Crystal, Space group, Case, Method, Theoretical band gap [eV]
BaO2, No. 63, -, r²SCAN0, 5.0
Mg2Cd2HgTe5, R3m, "-3.6% biaxial strain in the (0001) plane, other dimensions held", DFT-PBEsol, 0.7